compound; space group; theory; principal EFG component Vzz at the Pd site [×10²¹ V/m²]; asymmetry parameter of the electric field gradient at Pd; modulus of the palladium nuclear quadrupole coupling e²Qq/h [MHz]; highest ν_NQR(Pd) [MHz]
Sr₂PdSi₃; Fmmm; DFT-r2SCAN; 14.9; 0.02; 237; 71.2